Computed values

* TiFeIr2 (P4/mmm), 193Ir Mössbauer spectrum: DFT (r2SCAN) δ_IS (Ir, rel. to Ir metal) 0.92 mm/s
* Sc5IrBi2 (Pnma), 193Ir Mössbauer resonance: DFT (r2SCAN) δ_IS (Ir, rel. to Ir metal) 3.00 mm/s
* Ir2ZnGa2 (P4/mbm), 193Ir Mössbauer resonance: DFT (r2SCAN) δ_IS (Ir, rel. to Ir metal) -0.48 mm/s
* Zr3NiIr2InGa2 (Amm2), 193Ir Mössbauer spectrum: DFT (r2SCAN) δ_IS (Ir, rel. to Ir metal) 1.37 mm/s
* MnIrPd6 (Fm-3m), 193Ir Mössbauer resonance: DFT (r2SCAN) δ_IS (Ir, rel. to Ir metal) 0.17 mm/s
* MgTiIr2 (Fm-3m), 193Ir Mössbauer spectrum: DFT (r2SCAN) δ_IS (Ir, rel. to Ir metal) 0.57 mm/s, QS(Ir) 0.00 mm/s
* Sc8MgIr2 (C2/m), 193Ir Mössbauer resonance: DFT (r2SCAN) δ_IS (Ir, rel. to Ir metal) 2.26 mm/s
* Sr2NiIrAl4 (Amm2), 193Ir Mössbauer spectrum: DFT (r2SCAN) δ_IS (Ir, rel. to Ir metal) 1.16 mm/s
* IrPtGe (F-43m), 193Ir Mössbauer resonance: DFT (r2SCAN) δ_IS (Ir, rel. to Ir metal) -1.19 mm/s, QS(Ir) 0.00 mm/s
* SrNiIrB2 (I-4m2), 193Ir Mössbauer resonance: DFT (r2SCAN) δ_IS (Ir, rel. to Ir metal) 1.18 mm/s
* Lu5Ir2 (C2/c), 193Ir Mössbauer resonance: DFT (r2SCAN) δ_IS (Ir, rel. to Ir metal) 2.75 mm/s
* Ru3Ir (P63/mmc), 193Ir Mössbauer resonance: DFT (r2SCAN) δ_IS (Ir, rel. to Ir metal) 1.09 mm/s
* MnRh2Ir (I4/mmm), 193Ir Mössbauer resonance: DFT (r2SCAN) δ_IS (Ir, rel. to Ir metal) 0.65 mm/s
* BaLa2Ir (R3m), 193Ir Mössbauer resonance: DFT (r2SCAN) δ_IS (Ir, rel. to Ir metal) 3.67 mm/s
* Y2IrGeSi (C2/m), 193Ir Mössbauer resonance: DFT (r2SCAN) δ_IS (Ir, rel. to Ir metal) -0.03 mm/s
* Ti5IrZn4 (P4/mmm), 193Ir Mössbauer resonance: DFT (r2SCAN) δ_IS (Ir, rel. to Ir metal) 1.67 mm/s